{"formula": "monoclinic Cd2SSe", "sg": "Pm, #6", "case": "P atom occupying a Se lattice site (site 2 of 4), 1-in-8 replacement", "xc": "DFT-PBE", "a [Å]": 6.991, "cell length b [Å]": 4.232, "cell parameter along the c axis [Å]": 14.92, "average distance from the impurity site to the 4 nearest atoms [Å]": 2.536, "lattice volume change on a per-atom basis [%]": -0.850}
{"formula": "Sc4S3Se3", "case": "sheet", "xc": "DFT-HSE06", "computed widest band gap in the vicinity of the Fermi level [eV]": 2.433, "computed E_LUMO − E_HOMO [eV]": 2.433}
{"formula": "cubic CsI6PtRb", "sg": "F-43m, #216", "xc": "PET-MAD-S 1.6 (machine-learned potential)", "transverse acoustic velocity v_T in polycrystalline form [km s⁻¹]": 1.086, "Debye characteristic temperature from elastic data [K]": 103.7}
{"formula": "WC-type NTa", "case": "(11-20) surface, film 4.4 angstroms in thickness", "xc": "r2SCAN+SOC", "remark": "doubtful: it includes the strain energy of another functional's geometry", "surface formation energy [J m⁻²]": 3.50}
{"formula": "hexagonal GaTe", "sg": "P63/mmc", "case": "sheet, 3 layers", "xc": "r2SCAN+D3(BJ)", "E_vac − E_VBM [eV]": 4.96, "lab value": "GaTe (C2/m): ionisation energy 4.95 eV"}
{"formula": "rhombohedral O12Sc4Zr3", "sg": "R-3, #148", "xc": "rigid-ion Morse (force field)", "Hill-averaged shear modulus G_H [GPa]": 111.0, "Hill-averaged Young's modulus [GPa]": 286.7, "C11 [GPa]": 387.5, "C12 [GPa]": 170.4, "C13 [GPa]": 172.2, "C33 [GPa]": 284.3}
{"formula": "orthorhombic TaV", "sg": "Cmmm, #65", "case": "(100) surface, film 4.8 angstroms in thickness", "xc": "DFT-PBEsol", "vacuum work function [eV]": 3.72}
{"formula": "SrCaSTe", "sg": "R3m", "case": "(11-20) surface, 4.4 Å film", "xc": "PBE0@PBE", "computed energy band gap [eV]": 3.89}
{"formula": "cubic AlN4Sc3", "sg": "Pm-3m, #221", "case": "neutral interstitial O atom, 32-atom supercell, referenced to the pure elements", "xc": "MACE-MPA-0 (machine-learned potential)", "E_form [eV]": 0.24}
{"formula": "rhombohedral Pd4Y3", "sg": "R-3, #148", "case": "Au atom occupying a Pd lattice site (site 2 of 3), 1-in-16 replacement", "xc": "DFT-r2SCAN", "electronic density of states near the Fermi level (within about 0.4 eV) [states/eV per atom]": 0.521}
{"formula": "rhombohedral Al3CoNi", "sg": "R3m, #160", "xc": "DFT-PBEsol", "a [Å]": 2.727, "cell parameter along the c axis [Å]": 30.90}
{"formula": "WMoN", "sg": "I41md", "case": "B substituting for N, 25% B", "xc": "DFT-PBEsol", "a [Å]": 4.263, "cell parameter along the c axis [Å]": 7.955, "average distance from the impurity site to the 6 nearest atoms [Å]": 2.130, "lattice volume change on a per-atom basis [%]": 1.631}